Q: What does vdW-DF-C09 give for In4AsN3 [#221] (remark: doubtful: it includes the strain energy of another functional's geometry)?
A: The ΔE_mix vs. Fm-3m InN and Fm-3m InAs is 385.1 meV/atom.